Simulation summary

We ran PBE0-D3(BJ) on r2SCAN+rVV10 geometries on one N2 molecule in regular-density glassy SiO2 (structure created by bond switching) (one amorphous cell, at its Si7O7 ring bottleneck, nearest atom 2.38 Å from the center in the gas-free matrix, minimum penetrant–matrix distance N–O 2.55 Å) (remark: the same calculation in r2SCAN+rVV10 missed its lab check on average over such films; the glass is a bond-switching model) and found that its permeation activation energy EP (maximum along the most favorable pathway through the glass, measured from the free gas) is 0.64 eV and its migration energy Em (deepest site to the peak of the lowest-barrier path across the glass) is 0.89 eV.
We ran r2SCAN+rVV10 on one Kr atom in Si32P4O74 supercell representing PSG with Si/P = 8 (closest guest–host pair Kr···O at 2.66 Å, in one cell's bottleneck, bounded by a ring of 7 Si, 2 P and 9 O and centred 1.93 Å from the nearest atom of the glass without the guest) (remark: not checked against measurements; the glass is a bond-switching model) and found that its permeation activation energy EP (maximum along the most favorable pathway through the glass, measured from the free gas) is 1.88 eV, its migration energy Em (deepest site to the peak of the lowest-barrier path across the glass) is 2.14 eV and its zero-point contribution to the permeation barrier is 0.02 eV.
When one Ne atom in amorphous phase of HfO2 (bottleneck geometry for a single cell: centre to nearest atom of the empty glass 1.31 Å, shortest guest–glass separation Ne···O 2.22 Å) is calculated with r2SCAN on r2SCAN+rVV10 geometries (remark: not checked against measurements; a learned potential made the glass; bonds of the glass change; the gas only turns or shifts at the saddle; a lower path may be missing), the permeation activation energy EP (maximum along the most favorable pathway through the glass, measured from the free gas) is 3.09 eV and the migration energy Em (deepest site to the peak of the lowest-barrier path across the glass) is 1.95 eV.
When one H2O molecule in amorphous Al2O3 (at one cell's bottleneck, centred 1.7 Å from the nearest atom of the undisturbed glass, closest contact H to O 1.87 Å) is calculated with rev-vdW-DF2 on r2SCAN+rVV10 geometries (remark: not checked against measurements; a learned potential made the glass; for the intact gas, which may also react with the glass; the gas reacts beyond the saddle; a lower path may be missing), the permeation activation energy EP (maximum along the most favorable pathway through the glass, measured from the free gas) is 2.27 eV and the migration energy Em (deepest site to the peak of the lowest-barrier path across the glass) is 3.23 eV.
When one triplet O2 molecule in amorphous phase of HfSiO4 (at the bottleneck of a single glass model, ring made of 3 Hf, 4 Si and 7 O, centered 1.56 Å from the nearest atom of the undeformed glass, closest gas–glass pair O–O at 2.44 Å) is calculated with rev-vdW-DF2 on r2SCAN+rVV10 geometries (remark: not checked against measurements; a learned potential made the glass; the search can miss sites where the gas takes an electron or reacts), the permeation activation energy EP (maximum along the most favorable pathway through the glass, measured from the free gas) is 1.53 eV and the migration energy Em (deepest site to the peak of the lowest-barrier path across the glass) is 1.79 eV.
When one H2O molecule in amorphous Si28B24N54C8H10 cell representing SiBCN with 8 at.% H is calculated with r2SCAN+rVV10 (remark: not checked against measurements; the glass is a bond-switching model; for the intact gas, which may also react with the glass; may be too low, as a cell with no path isn't counted; in some cells what the saddle joins is unconfirmed, or the barrier is only a lower bound for its path, or a lower path may be missing, or the gas only turns or shifts at the saddle), the overall permeation barrier along the optimal minimum-energy path (MEP) through the glass, referenced to the isolated gas species (4-cell median) is 0.24 eV, the ZPE-corrected Ea for permeation (energy maximum on the lowest-barrier route through the amorphous solid, relative to the free gaseous permeant, median of 4 cells) is 0.35 eV, the median diffusion barrier over 4 cells (highest point on the lowest-barrier path through the glass, relative to the lowest-energy site) is 1.42 eV and the migration energy Em including zero-point energy (highest point of the easiest path across the glass, relative to the most stable site, 4-cell median) is 1.41 eV.
We ran r2SCAN+rVV10 on one H2 molecule in B/P co-doped amorphous silica (3 B and 2 P per 14 Si, Si28B6P4O75 supercell) (remark: not checked against measurements; the glass is a bond-switching model; in some cells one of the path's saddles is unconfirmed, so the barrier may be too low) and found that its overall permeation barrier along the optimal minimum-energy path (MEP) through the glass, referenced to the isolated gas species (5-cell median) is 0.24 eV, its ZPE-corrected Ea for permeation (energy maximum on the lowest-barrier route through the amorphous solid, relative to the free gaseous permeant, median of 5 cells) is 0.35 eV, its median diffusion barrier over 5 cells (highest point on the lowest-barrier path through the glass, relative to the lowest-energy site) is 0.36 eV and its migration energy Em including zero-point energy (highest point of the easiest path across the glass, relative to the most stable site, 5-cell median) is 0.41 eV.
When one HCl molecule in amorphous hydrogenated silicon carbonitride (a-SiCN:H) containing 21 at.% hydrogen (Si46N32C26H28 model) (bottleneck of one simulation box, ring composition Si11C5N6, nearest atom of the unperturbed glass 1.77 Å from the center, minimum guest–host separation r(H···H) = 1.42 Å) is calculated with rev-vdW-DF2 on r2SCAN+rVV10 geometries (remark: not checked against measurements; the glass is a bond-switching model; for the intact gas, which may also react with the glass), the permeation activation energy EP (maximum along the most favorable pathway through the glass, measured from the free gas) is 0.90 eV.
When one H2O molecule in hydrogenated amorphous carbon with 36 atomic percent hydrogen (simulated as C96H54) (limiting constriction of one cell, ring size 21 (all C), centered 1.31 Å from the closest atom of the pristine network, d_min(H–C) = 1.73 Å) is calculated with r2SCAN on r2SCAN+rVV10 geometries (remark: not checked against measurements; the glass is a bond-switching model; for the intact gas, which may also react with the glass), the permeation activation energy EP (maximum along the most favorable pathway through the glass, measured from the free gas) is 1.05 eV and the migration energy Em (deepest site to the peak of the lowest-barrier path across the glass) is 1.40 eV.
When one Xe atom in amorphous Si40O40N18C10H14 cell representing SiOCN with 11 at.% H is calculated with r2SCAN+rVV10 (remark: not checked against measurements; the glass is a bond-switching model), the overall permeation barrier along the optimal minimum-energy path (MEP) through the glass, referenced to the isolated gas species (5-cell median) is 2.40 eV, the ZPE-corrected Ea for permeation (energy maximum on the lowest-barrier route through the amorphous solid, relative to the free gaseous permeant, median of 5 cells) is 2.42 eV, the median diffusion barrier over 5 cells (highest point on the lowest-barrier path through the glass, relative to the lowest-energy site) is 2.76 eV and the migration energy Em including zero-point energy (highest point of the easiest path across the glass, relative to the most stable site, 5-cell median) is 2.77 eV.
We ran PBE0-D3(BJ) on r2SCAN+rVV10 geometries on one NO molecule in silicon oxycarbide (amorphous, 9 at% C, 0 at% H, model formula Si42C10O64) (bottleneck geometry for a single cell: centre to nearest atom of the empty glass 2.82 Å, shortest guest–glass separation N···O 2.87 Å) (remark: not checked against measurements; the glass is a bond-switching model; the search can miss sites where the gas takes an electron or reacts; what the saddle joins is unconfirmed; the top is approximate, as no saddle converged) and found that its permeation activation energy EP (maximum along the most favorable pathway through the glass, measured from the free gas) is -0.16 eV and its migration energy Em (deepest site to the peak of the lowest-barrier path across the glass) is 0.14 eV.
When one H2 molecule in hydrogenated amorphous Si network (H12Si108) in which 10% of the atoms are H (limiting constriction of one cell, ring size 7 (all Si), centered 1.97 Å from the closest atom of the pristine network, d_min(H–Si) = 1.94 Å) is calculated with r2SCAN on r2SCAN+rVV10 geometries (remark: not checked against measurements; a learned potential made the glass; for the intact gas, which may also react with the glass), the permeation activation energy EP (maximum along the most favorable pathway through the glass, measured from the free gas) is 1.68 eV and the migration energy Em (deepest site to the peak of the lowest-barrier path across the glass) is 1.65 eV.
When one CH4 molecule in hydrogenated amorphous silicon nitride (SiN:H) with 20% H (modelled as Si44N62H26) is calculated with rev-vdW-DF2 on r2SCAN+rVV10 geometries (remark: not checked against measurements; the glass is a bond-switching model), the overall permeation barrier along the optimal minimum-energy path (MEP) through the glass, referenced to the isolated gas species (5-cell median) is 3.70 eV and the median diffusion barrier over 5 cells (highest point on the lowest-barrier path through the glass, relative to the lowest-energy site) is 3.17 eV.
When one Kr atom in amorphous phase of AlN (bottleneck geometry for a single cell: centre to nearest atom of the empty glass 0.98 Å, shortest guest–glass separation Kr···Al 2.46 Å) is calculated with PBE0-D3(BJ) on r2SCAN+rVV10 geometries (remark: not checked against measurements; a learned potential made the glass; bonds of the glass change; a lower path may be missing), the permeation activation energy EP (maximum along the most favorable pathway through the glass, measured from the free gas) is 8.70 eV and the migration energy Em (deepest site to the peak of the lowest-barrier path across the glass) is 5.49 eV.
We ran PBE0-D3(BJ) on r2SCAN+rVV10 geometries on one Kr atom in amorphous phase of Si4O5N2 (closest guest–host pair Kr···O at 2.57 Å, in one cell's bottleneck, bounded by a ring of 8 Si, 3 N and 5 O and centred 1.86 Å from the nearest atom of the glass without the guest) (remark: not checked against measurements; a learned potential made the glass) and found that its permeation activation energy EP (maximum along the most favorable pathway through the glass, measured from the free gas) is 1.86 eV and its migration energy Em (deepest site to the peak of the lowest-barrier path across the glass) is 1.82 eV.
When one Ar atom in SiO2 (amorphous, Si:OH = 6:1, model formula Si36O75H6) (one amorphous cell, at its Si7O7 ring bottleneck, nearest atom 2.17 Å from the center in the gas-free matrix, minimum penetrant–matrix distance Ar–O 2.69 Å) is calculated with r2SCAN on r2SCAN+rVV10 geometries (remark: not checked against measurements; the glass is a bond-switching model), the permeation activation energy EP (maximum along the most favorable pathway through the glass, measured from the free gas) is 1.12 eV and the migration energy Em (deepest site to the peak of the lowest-barrier path across the glass) is 1.21 eV.
We ran rev-vdW-DF2 on r2SCAN+rVV10 geometries on one H2O molecule in porous low-k organosilicate glass (SiCOH) with two methyl groups per three Si atoms (simulated as Si27C18O45H54) (bottleneck geometry for a single cell: centre to nearest atom of the empty glass 2.9 Å, shortest guest–glass separation H···O 2.08 Å) (remark: the same calculation in r2SCAN+rVV10 missed its lab check on average over such films; the glass is a bond-switching model; a lower path may be missing) and found that its permeation activation energy EP (maximum along the most favorable pathway through the glass, measured from the free gas) is -0.23 eV and its migration energy Em (deepest site to the peak of the lowest-barrier path across the glass) is 0.22 eV.
When one He atom in amorphous phase of Ta2O5 (one amorphous cell, at its Ta5O5 ring bottleneck, nearest atom 1.88 Å from the center in the gas-free matrix, minimum penetrant–matrix distance He–O 2.15 Å) is calculated with r2SCAN on r2SCAN+rVV10 geometries (remark: not checked against measurements; a learned potential made the glass), the permeation activation energy EP (maximum along the most favorable pathway through the glass, measured from the free gas) is 0.80 eV and the migration energy Em (deepest site to the peak of the lowest-barrier path across the glass) is 0.74 eV.
We ran rev-vdW-DF2 on r2SCAN+rVV10 geometries on one HF molecule in amorphous hydrogenated silicon carbonitride (a-SiCN:H) containing 39 at.% hydrogen (Si36N22C28H54 model) (in the limiting constriction of one cell, whose centre lies 2.38 Å from the nearest atom of the undistorted network, shortest contact 1.96 Å for H···H) (remark: not checked against measurements; the glass is a bond-switching model; for the intact gas, which may also react with the glass; the barrier is only a lower bound for its path; the top is approximate, as no saddle converged) and found that its permeation activation energy EP (maximum along the most favorable pathway through the glass, measured from the free gas) is -0.22 eV and its migration energy Em (deepest site to the peak of the lowest-barrier path across the glass) is 0.51 eV.
When one NH3 molecule in organosilicate glass (SiCOH) with one methyl group to three Si (modelled as Si30C10O55H30) is calculated with PBE0-D3(BJ) on r2SCAN+rVV10 geometries (remark: not checked against measurements; the glass is a bond-switching model; in some cells what the saddle joins is unconfirmed, or a lower path may be missing, or the top is approximate, as no saddle converged), the overall permeation barrier along the optimal minimum-energy path (MEP) through the glass, referenced to the isolated gas species (5-cell median) is 0.32 eV and the median diffusion barrier over 5 cells (highest point on the lowest-barrier path through the glass, relative to the lowest-energy site) is 0.77 eV.
When one H2 molecule in amorphous GeS2 (at one cell's bottleneck, centred 2.27 Å from the nearest atom of the undisturbed glass, closest contact H to S 2.56 Å) is calculated with rev-vdW-DF2 on r2SCAN+rVV10 geometries (remark: not checked against measurements; a learned potential made the glass; the top is approximate, as no saddle converged), the permeation activation energy EP (maximum along the most favorable pathway through the glass, measured from the free gas) is 0.29 eV and the migration energy Em (deepest site to the peak of the lowest-barrier path across the glass) is 0.42 eV.
When one Ar atom in amorphous phase of Al2SiO5 (one amorphous cell, at its Al5O5 ring bottleneck, nearest atom 1.04 Å from the center in the gas-free matrix, minimum penetrant–matrix distance Ar–O 2.46 Å) is calculated with r2SCAN on r2SCAN+rVV10 geometries (remark: not checked against measurements; a learned potential made the glass; bonds of the glass change), the permeation activation energy EP (maximum along the most favorable pathway through the glass, measured from the free gas) is 4.35 eV and the migration energy Em (deepest site to the peak of the lowest-barrier path across the glass) is 3.31 eV.
When one Kr atom in threefold-coordinated (sp²) amorphous BN (at the bottleneck found in one amorphous cell, encircled by 7 B and 7 N atoms, centered 0.92 Å from the closest unperturbed network atom, Kr and B making the closest contact at 1.93 Å) is calculated with r2SCAN+rVV10 (remark: not checked against measurements; the glass is a bond-switching model; bonds of the glass change), the permeation activation energy EP (maximum along the most favorable pathway through the glass, measured from the free gas) is 6.45 eV, the migration energy Em (deepest site to the peak of the lowest-barrier path across the glass) is 6.71 eV and the zero-point contribution to the permeation barrier is 0.03 eV.
We ran rev-vdW-DF2 on r2SCAN+rVV10 geometries on one Xe atom in low-k organosilicate glass (SiCOH) with a 1:1 CH3:Si ratio (Si22C22O33H66 supercell) (bottleneck geometry for a single cell: centre to nearest atom of the empty glass 1.53 Å, shortest guest–glass separation Xe···H 2.87 Å) (remark: not checked against measurements; the glass is a bond-switching model; what the saddle joins is unconfirmed; one of the path's saddles is unconfirmed, so the barrier may be too low; a lower path may be missing; the top is approximate, as no saddle converged) and found that its permeation activation energy EP (maximum along the most favorable pathway through the glass, measured from the free gas) is 0.49 eV and its migration energy Em (deepest site to the peak of the lowest-barrier path across the glass) is 0.56 eV.